crystal & space group & theory & calculated band gap [eV] \\
\hline
tetragonal Ba$_{2}$CaTa$_{3}$O$_{9}$ & P4/mmm & DFT-PBE & 0.00 \\